Q: What does DFT-HSE06 give for Ni₅Co₂Cu₄ (Cm, monoclinic) (remark: doubtful: it includes the strain energy of another functional's geometry)?
A: The energy of mixing from Ni5Cu6 and Ni5Co6 in the C2/m structure is -26.18 meV/atom.